free-standing (111) slab of monoclinic (P21/c) HfO2 with 5 cation layers, HCl uptake: 1 per 49 Å² per face by r2SCAN+rVV10 (remark: not checked against measurements) → layer-averaged cation Bader charge (cation layer 1 from the surface, mean of top and bottom) 2.63 e, layer-averaged cation Bader charge (cation layer 2 from the surface, mean of top and bottom) 2.65 e, layer-averaged cation Bader charge (cation layer 3 from the surface, mean of top and bottom) 2.65 e
free-standing (001) slab of polar orthorhombic (Pca21) ZrO2 with 6 cation layers, polar axis: c, biaxial strain: -1.5%, adsorbates per 26 Å² cell: 1 OH⁻ (positive face) + 1 H⁺ (negative face) by r2SCAN+rVV10 (remark: not checked against measurements) → mean Bader charge of the cations in cation layer 1 from the face the polarization points toward 2.64 e, mean Bader charge of the cations in cation layer 2 from the face the polarization points toward 2.68 e, mean Bader charge of the cations in cation layer 3 from the face the polarization points toward 2.68 e, mean Bader charge of the cations in cation layer 4 from the face the polarization points toward 2.68 e, mean Bader charge of the cations in cation layer 5 from the face the polarization points toward 2.68 e, mean Bader charge of the cations in cation layer 6 from the face the polarization points toward 2.63 e
a free-standing (111) film of 5 cation layers cut from polar orthorhombic (Pca21) Hf0.5Zr0.5O2, polar axis c, Hf and Zr in alternate planes, with 2 × (OH⁻ added on the positive face and H⁺ added on the negative face) per 45 Å² cell by r2SCAN+rVV10 (remark: not checked against measurements; it may have no barrier to the lower form; only metastable) → mean Bader charge of the cations in cation layer 1 from the face the polarization points toward 2.64 e, mean Bader charge of the cations in cation layer 2 from the face the polarization points toward 2.67 e, mean Bader charge of the cations in cation layer 3 from the face the polarization points toward 2.67 e, mean Bader charge of the cations in cation layer 4 from the face the polarization points toward 2.67 e, mean Bader charge of the cations in cation layer 5 from the face the polarization points toward 2.64 e